DFT results

Q: What does rev-vdW-DF2 give for the reaction RuOF4(g) + 2 N2H4(g) → Ru(s) + NHNH(g) + N2(g) + H2O(g) + 4 HF(g) (remark: this method missed its lab check, putting depositions too far uphill)?
A: The electronic reaction energy is -3.59 eV, the reaction free energy with each gas at 1 bar (200 °C) is -6.57 eV, the reaction free energy with each gas at 1 bar (300 °C) is -7.12 eV and the reaction free energy with each gas at 1 bar (400 °C) is -7.68 eV.

Q: What does r²SCAN+rVV10//rev-vdW-DF2 give for the reaction Mo((CH3)3CN)2(N(CH3)2)2(g) + 4 O2(g) → Mo(s) + 2 CH3C(CH2)CH3(g) + 4 CO2(g) + 7 H2(g) + 2 N2(g) (remark: this method missed its lab check, putting depositions too far uphill)?
A: The electronic reaction energy is -11.19 eV, the reaction free energy with each gas at 1 bar (200 °C) is -18.93 eV, the reaction free energy with each gas at 1 bar (300 °C) is -20.22 eV and the reaction free energy with each gas at 1 bar (400 °C) is -21.54 eV.